monoclinic NbSe$_{2}$Br$_{2}$ (space group C2/m) by r2SCAN+D4 -> formation energy -0.91 eV/atom
rhombohedral scandium(III) telluride (space group R-3) by r²SCAN -> formation energy -1.44 eV/atom
monoclinic Al$_{2}$H$_{6}$B$_{3}$C$_{3}$P$_{5}$O$_{20}$ (space group P2$_{1}$) by HSE -> formation energy -1.99 eV/atom
hexagonal RaPd$_{5}$ (space group P6/mmm) by GGA-PBEsol -> formation energy -0.26 eV/atom
LiHg2 (space group P6/mmm) by r²SCAN -> formation energy -0.24 eV/atom; vs expt.: LiHg2 (phase not stated): formation enthalpy = -104.4 kJ/mol, or -0.3607 eV/atom
KIn(CO3)(OH)2 (space group Cmcm) by r2SCAN+rVV10 -> formation energy -1.63 eV/atom
trigonal LaHf$_{6}$N$_{9}$ (space group P-31m) by GGA-PBEsol -> formation energy -1.70 eV/atom
rhombohedral Mn$_{2}$Co$_{8}$Ir$_{10}$B (space group R-3m) by r²SCAN -> formation energy -0.05 eV/atom
orthorhombic Ta$_{4}$Mo$_{3}$Os (space group Pmmm) by r²SCAN -> formation energy -0.32 eV/atom
tetragonal Cs$_{3}$ICl$_{2}$ (space group P4/mmm) by r2SCAN+rVV10 -> formation energy -2.14 eV/atom
triclinic Pt$_{2}$Br$_{3}$F$_{5}$ (space group P-1) by rev-vdW-DF2 -> formation energy -0.95 eV/atom
orthorhombic ordered Ga$_{0.5}$Al$_{0.5}$N (space group Cmmm) by r²SCAN -> formation energy -1.09 eV/atom
monoclinic Zn$_{2}$WO$_{4}$ (space group C2/c) by r2SCAN+U -> formation energy -1.71 eV/atom
rhombohedral ScMo(PO$_{4}$)$_{3}$ (space group R-3) by r²SCAN -> formation energy -2.53 eV/atom
triclinic Zn$_{12}$Sn$_{5}$Si$_{7}$N$_{24}$ (space group P1) by r2SCAN+rVV10 -> formation energy -0.64 eV/atom
cubic Zr$_{26}$N$_{27}$ (space group Fm-3m) by r²SCAN -> formation energy -1.93 eV/atom
Ca24Mg7PdO32 (space group C2/m) by PBE0 -> formation energy -2.81 eV/atom
tetragonal La$_{2}$CdSe$_{4}$ (space group I-42d) by r2SCAN+rVV10 -> formation energy -1.82 eV/atom
rhombohedral Bi$_{13}$Te$_{12}$Se$_{4}$Cl$_{8}$ (space group R-3m) by rev-vdW-DF2 -> formation energy -0.51 eV/atom
trigonal Zr$_{6}$Sn$_{16}$RuTaO$_{48}$ (space group P-31m) by r²SCAN -> formation energy -2.23 eV/atom
tetragonal Co$_{9}$Pd$_{2}$Al$_{5}$Te$_{2}$ (space group I4/mmm) by r²SCAN -> formation energy -0.25 eV/atom
La6Nd4Ir23 (space group C2/m) by r²SCAN -> formation energy -0.67 eV/atom
monoclinic Pb$_{2}$YNbO$_{6}$ (space group C2/c) by r²SCAN -> formation energy -2.52 eV/atom
monoclinic NaAg$_{2}$Mg$_{2}$Ga$_{3}$S$_{8}$ (space group P2) by HSE -> formation energy -0.97 eV/atom